With transition-state theory on optB88-vdW//r²SCAN+rVV10 (no better than guessing on published processes), we obtain for the initial uptake of MoCl5 after the inhibitor 3-hexyne (100 Pa; a layer with a one-molecule gap in each cell wherever it stays) on bare Mo(110) vs. β-Si₃N₄(0001) (6.0 nm⁻² OH, 6.0 nm⁻² NH) (10 Pa precursor partial pressure) (remark: r2SCAN+rVV10 missed its lab check on sticking probabilities; first steps on ideal surfaces, not a film's selectivity; the slab has a lower form; this approach missed its lab check on selectivity; uptake on Mo(110) may be too high; uptake on hydroxylated Si3N4 may be too high) a log10 of the uptake rate on Mo(110) over that on hydroxylated Si3N4 (400 °C) of 4.2 and a log10 of the uptake rate on Mo(110) over that on hydroxylated Si3N4 (550 °C) of 4.2.